First-principles data

A freestanding (100) thin film (t = 0.76 nm) of rhodium (Fm-3m) (4 atomic layers, with 6.9 O atoms/nm² adsorbed in an ordered layer on the top face, 300 K, current along [001]) was studied in RPBE on rescaled r²SCAN geometries (remark: not checked against measurements), where its ballistic-limit G/W (chemical potential shift Δμ = -0.2 eV) equals 14.8 G₀/nm, its ballistic-limit G/W (chemical potential shift Δμ = -0.1 eV) equals 13.5 G₀/nm, its ballistic-limit G/W (chemical potential shift Δμ = +0.1 eV) equals 14.8 G₀/nm and its ballistic-limit G/W (chemical potential shift Δμ = +0.2 eV) equals 13.2 G₀/nm. Within PBEsol on rescaled r²SCAN geometries, a free-standing 1.23 nm thick (111) film of CoSi2 (Fm-3m) (12 atomic layers, both faces Si-terminated and cut 0.77 Å above the next Co layer, with 8.2 O atoms/nm² adsorbed in an ordered layer on the top face, 300 K, current along [10-1]) (remark: not checked against measurements) is found to have a ballistic electrical conductance per unit transverse length of 12.9 G₀/nm, a ballistic conductance per unit cross-sectional area of 0.815 ×10¹⁵ S/m², a conductance per unit cross section relative to bulk in the ballistic limit of 1.01, a conductivity normalised by its bulk value at the same constant τ of 0.726 and a ballistic conductance ratio G/G_clean (same crystallographic direction) of 0.954.